First-principles data

The Co_Cu + H_i defect complex in Cu in Fm-3m, #225 (3.15 Å pair in a 108-site cell, 3 host atoms common to both first shells, H–Cu coordination number 6) was studied in PBEsol on rescaled r2SCAN geometries (remark: not checked against measurements), where its binding energy (positive if they attract) equals -0.041 eV. The Ti_Ru + O_i defect complex in Ru in P6_3/mmc, #194 (96-site supercell, pair distance 1.86 Å, no shared host neighbors, O coordinated to 3 Ru) was studied in RPBE on rescaled r2SCAN geometries (remark: not checked against measurements), where its binding energy (positive if they attract) equals 0.967 eV. Within HSE06+rVV10 on r2SCAN+rVV10 geometries, Sc single atom + V_S(top) in free-standing 1T-HfS2 monolayer (remark: the same calculation in r2SCAN+rVV10 missed its lab check; a site away from the opening is lower) is found to have a binding energy (at its deepest site, against the free atom, positive if bound) of 4.11 eV and an energy relative to an adatom on the pristine sheet (at its deepest site) of -0.28 eV. one V atom on free-standing single-layer 1H-MoS2 with 3 vacant S columns around one ring was studied in r2SCAN+rVV10 (remark: this method missed its lab check), where its binding energy (at its deepest site, against the free atom, positive if bound) equals 5.01 eV, its energy relative to the free atom (at the transition state for passing through) equals -3.45 eV, its energy relative to bulk V (at its deepest site) equals -0.10 eV, its energy relative to bulk V (at the transition state for passing through) equals 1.47 eV, its energy relative to an adatom on the pristine sheet (at its deepest site) equals -2.58 eV and its energy relative to an adatom on the pristine sheet (at the transition state for passing through) equals -1.01 eV. Within HSE06-D3(BJ) on r2SCAN+rVV10 geometries, one N atom on free-standing monolayer h-BN with a six-atom hole (one ring) whose 6 rim atoms each carry one H (remark: barely checked against measurements; a lower state that displaces an atom of the sheet isn't counted) is found to have a binding energy (at its deepest site, against the free atom, positive if bound) of 0.73 eV, an energy relative to ½ N2 (at its deepest site) of 4.14 eV and an energy relative to an adatom on the pristine sheet (at its deepest site) of -0.53 eV. The Ti_Al–Ti_Al defect pair in RuAl in Pm-3m, #221 (isostructural with CsCl, 108 atomic sites per supercell) was studied in r²SCAN (remark: not checked against measurements), where its binding energy (of the most stable configuration found, positive if they attract) equals -0.033 eV. The complex of substitutional Si_Al with off-centre F_Al in Al in Fm-3m, #225 (separated by 3.34 Å, their lattice sites by 4.88 Å, 2 host atoms adjacent to both, 3 Al around F, 108-site supercell) was studied in PBEsol on rescaled r2SCAN geometries (remark: the same calculation in r2SCAN missed its lab check on indium's pairs in Cu and Ag; may include binding to the vacancy beside F), where its binding energy (positive if they attract) equals -0.003 eV. The C-O pair (interstitial C and interstitial O) in Mo in Im-3m (108-site supercell, 2.90 Å apart, sharing 1 host neighbour, C beside 6 Mo, O beside 5 Mo) was studied in RPBE on rescaled r2SCAN geometries (remark: not checked against measurements; the interaction reaches far, so further shells and periodic images may matter), where its binding energy (positive if they attract) equals 0.428 eV. Within RPBE on rescaled r2SCAN geometries, the pair of substitutional Ge on the Si site and off-centre substitutional C on the Ni site in NiSi in Pnma, #62 (MnP-type lattice, 96-site supercell, 2.01 Å apart on sites 2.26 Å apart, with 1 host neighbour(s) in common, C next to 3 Si and 1 Ni) (remark: not checked against measurements; may include binding to the vacancy beside C) is found to have a binding energy (positive if they attract) of -0.017 eV. Within r²SCAN, the N-N pair (interstitial N) in Co in Fm-3m (108-site supercell, 3.66 Å apart, sharing 1 host neighbour, each N beside 6 Co) (remark: not checked against measurements; r2SCAN overstates cobalt's moment) is found to have a binding energy (positive if they attract) of 0.207 eV. Within rev-vdW-DF2 on r2SCAN+rVV10 geometries, one Pb atom on free-standing single-layer 1H-MoS2 with 3 vacant S columns around one ring (remark: the same calculation in r2SCAN+rVV10 missed its lab check) is found to have a binding energy (at its deepest site, against the free atom, positive if bound) of 4.65 eV, an energy relative to the free atom (at the transition state for passing through) of -1.74 eV, an energy relative to an adatom on the pristine sheet (at its deepest site) of -3.49 eV and an energy relative to an adatom on the pristine sheet (at the transition state for passing through) of -0.58 eV. one Br guest atom on suspended monolayer graphene with a V_2 vacancy in which the 4 rim carbons are replaced by N was studied in RPBE-D3(0) on r2SCAN+rVV10 geometries (remark: barely checked against measurements), where its binding energy (at its deepest site, against the free atom, positive if bound) equals 0.69 eV, its energy relative to ½ Br2 (at its deepest site) equals 0.43 eV and its energy relative to an adatom on the pristine sheet (at its deepest site) equals 0.11 eV.